Compound; Space group; Case; Theory; Remark; Result
trigonal AlAsBiGa; P3m1; -; TASK; -; computed band-gap energy 0.00 eV
cubic NiRuScSn; F-43m; -; PBEsol; -; compression modulus 164 GPa
tetragonal Au2BiIn2Sb; P-4m2; biaxially strained by +1% in the (001) plane; HSE06; -; "DOS within ~0.2 eV of EF 0.310 states/eV per atom; elastic strain energy 1.972 meV atom⁻¹; average in-plane stress (tensile positive) 0.923 GPa"
tetragonal La2NNiPt; P4/mmm; -; PBEsol; -; "DOS within ~0.2 eV of EF 0.795 states/eV per atom; Voigt–Reuss–Hill shear modulus 37.39 GPa; Hill-averaged Young's modulus 101.4 GPa; stiffness matrix element C11 178.3 GPa; stiffness matrix element C12 76.57 GPa; stiffness matrix element C13 76.32 GPa"
Ti2CN; Cmc21; -; LDA; doubtful: the average over energy may be far from the value at the Fermi level itself, and can even change the other way; DOS within ~0.2 eV of EF 0.729 states/eV per atom
Ti4AlN2S; P-6m2; -; r2SCAN; -; computed band-gap energy 0.00 eV
rhombohedral Ag2InSb2Sn; R3m; -; PET-OMat-S (machine-learned potential); without LO-TO splitting; highest-frequency Γ mode without LO–TO splitting 117 cm⁻¹
Hg2ZnSeTe2; Imm2; -3.6% uniaxial strain along [100], other dimensions held; PET-OMAD-S (machine-learned potential); -; "elastic strain energy 8.849 meV atom⁻¹; uniaxial tensile stress (negative in compression) -2.674 GPa"
trigonal KO2Tl; P-3m1; -; PBEsol; -; Debye temperature from elastic constants 268.3 K
triclinic InPSSe3; P1; -; LDA; doubtful: it includes the strain energy of another functional's geometry; enthalpy of formation -0.26 eV per atom
trigonal B2GaN2P; P3m1; -; HISS; -; computed band-gap energy 0.00 eV
C15 HfNi2; Fd-3m; -; r2SCAN; -; "DOS within ~0.2 eV of EF 0.562 states/eV per atom; ħω_p (directional average) 3.199 eV"
B3 beryllium selenide; -; [001], [110] shear strain component = +3.38%; HSE06+BSE; -; index of refraction at 589 nm (excitons included) 2.638
tetragonal CuIrW; P4/nmm; using the RuIrCu cell parameters; OFR2; -; computed band-gap energy 0.00 eV
tetragonal Ga2MgSb4Si; I-42m; -; DD-r2SCANH; -; computed min. direct gap 0.849 eV
orthorhombic Cd3Se2SnTe2; Fmm2; -; r2SCAN; -; DOS within ~0.2 eV of EF 0.140 states/eV per atom
rhombohedral CdLaLuO6Si; R3; using the MgLaLuSiO6 cell parameters; DD-r2SCANH; -; computed min. direct gap 7.616 eV
monoclinic AsBaISe2Sr3; Pm; -; MS2; doubtful: it includes the strain energy of another functional's geometry; enthalpy of formation -1.83 eV per atom
SrHfAs2O8; P-3m1; -; r2SCAN; -; hole effective mass (harmonic mean over directions) 2.290 m_e
tetragonal LiNSSr2; P4/mmm; -; PBEsol; doubtful: the gap is so narrow that the bands may be inverted; electron band mass 0.20 m_e
AsSb3Se4Te2; Pm; -; rVV10; without LO-TO splitting; highest-frequency Γ mode without LO–TO splitting 196 cm⁻¹
cubic La6NOSn2; Fm-3m; -; PBEsol; -; volume per atom 25.2 A^3/atom
cubic S8SiV4; F-43m; -; PBEsol; without LO-TO splitting; highest-frequency Γ mode without LO–TO splitting 470 cm⁻¹
cubic Ba2NbO6Sn; Fm-3m; -; MACE-MPA-0 (machine-learned potential); doubtful: the cell and its end members may not have kept one structure; excess enthalpy over a mechanical mixture of Pm-3m BaNbO3 and Pm-3m BaSnO3 22.73 meV atom⁻¹